Computed values

orthorhombic Rb₃Mg₂ZnAs₃ (No. 63), (001)-oriented surface
functional: r2SCAN+rVV10
electron affinity χ from a semilocal functional: 0.33 eV
semilocal ionisation potential IP = E_vac − EV: 1.43 eV

orthorhombic TiNF (titanium nitride fluoride) (No. 59), (001)-oriented surface
functional: r2SCAN+rVV10
electron affinity χ from a semilocal functional: 5.66 eV
semilocal ionisation potential IP = E_vac − EV: 6.63 eV

hexagonal TlMgF₃ (thallium magnesium fluoride) (No. 194), (101̄0)-oriented surface
functional: r2SCAN+rVV10
remark: from the mean of two faces 0.5 eV apart
electron affinity χ from a semilocal functional: 1.73 eV
semilocal ionisation potential IP = E_vac − EV: 6.80 eV

Pb3Zr2TiO12 (P2/c), (010) surface
functional: r2SCAN+rVV10
remark: about 0.3 eV more on a face of like energy
electron affinity χ from a semilocal functional: 5.01 eV
semilocal ionisation potential IP = E_vac − EV: 7.29 eV

triclinic V₂W₂O₁₁ (No. 2), (001)-oriented surface
functional: r2SCAN+rVV10
electron affinity χ from a semilocal functional: 6.46 eV
semilocal ionisation potential IP = E_vac − EV: 8.42 eV

MgCd2ZnGe4N8 (Pc), (010) surface
functional: r2SCAN+rVV10
electron affinity χ from a semilocal functional: 3.74 eV
semilocal ionisation potential IP = E_vac − EV: 5.91 eV

Ta2WMo2O14 (P-1), (001) surface
functional: r2SCAN+rVV10
electron affinity χ from a semilocal functional: 6.41 eV
semilocal ionisation potential IP = E_vac − EV: 8.97 eV

orthorhombic LaLuO₃ (lanthanum lutetium oxide) (No. 62), (100)-oriented surface
functional: r²SCAN
electron affinity χ from a semilocal functional: 0.88 eV
semilocal ionisation potential IP = E_vac − EV: 5.62 eV

triclinic Pr₆OsBr₁₀ (No. 2), (001)-oriented surface
functional: r2SCAN+rVV10
remark: 4f levels left out
electron affinity χ from a semilocal functional: 3.92 eV
semilocal ionisation potential IP = E_vac − EV: 4.07 eV

hexagonal rubidium zinc fluoride, (101̄0)-oriented surface
functional: r²SCAN
electron affinity χ from a semilocal functional: 1.70 eV
semilocal ionisation potential IP = E_vac − EV: 6.74 eV

RbNaLiCuTe2 (P3m1), (10-13) surface
functional: r2SCAN+rVV10
remark: from the mean of two faces 0.3 eV apart; about 1.4 eV less on a face of like energy; a learned potential puts a cut that couldn't be used 0.06 J/m² lower
electron affinity χ from a semilocal functional: 2.07 eV
semilocal ionisation potential IP = E_vac − EV: 3.57 eV

monoclinic Te₂O₅ (ditellurium pentoxide) (No. 4), (001)-oriented surface
functional: r2SCAN+rVV10
electron affinity χ from a semilocal functional: 5.10 eV
semilocal ionisation potential IP = E_vac − EV: 7.62 eV

Sc3AlO6 (R-3), (21-34) surface
functional: r2SCAN+rVV10
electron affinity χ from a semilocal functional: 1.33 eV
semilocal ionisation potential IP = E_vac − EV: 6.31 eV

zinc-blende aluminium phosphide, (110)-oriented surface
functional: r2SCAN+rVV10
electron affinity χ from a semilocal functional: 4.08 eV
semilocal ionisation potential IP = E_vac − EV: 5.95 eV

tetragonal Li₆MgTe₄ (No. 137), (201)-oriented surface
functional: r2SCAN+rVV10
electron affinity χ from a semilocal functional: 1.91 eV
semilocal ionisation potential IP = E_vac − EV: 4.90 eV

tetragonal HgCdGeS₄ (No. 82), (001)-oriented surface
functional: r2SCAN+rVV10
electron affinity χ from a semilocal functional: 4.26 eV
semilocal ionisation potential IP = E_vac − EV: 6.10 eV